DFT results

## Ba2ZrRuO6 in Fm-3m, dilute Cu solute
r²SCAN results
remark: it replaces Zr; with a chemical potential of -9.59 eV for the replaced atom
heat of solution with respect to the pure elemental solute: -1.40 eV

## stannite-type copper cadmium tin selenide, terbium dopant on a cadmium site (Tb_Cd)
HSE results
remark: 4f levels left out
E(1+/0) - E_VBM: 0.61 eV
E_CBM - E(1+/0): 0.00 eV